Calculated properties

Q: What does r2SCAN+D4 give for orthorhombic AlAuTe2 (space group Ibam, No. 72)?
A: The electron effective mass in the lightest direction is 0.21 m_e, the electron effective mass in the heaviest direction is 0.39 m_e, the DOS effective mass of electrons m_de is 0.26 m_e, the interband spacing to the next-higher band at the electron band edge is 1.18 eV, the minimum energy separation to the next conduction band for states near the CBM is 1.07 eV and the smallest principal effective mass of holes is 0.20 m_e.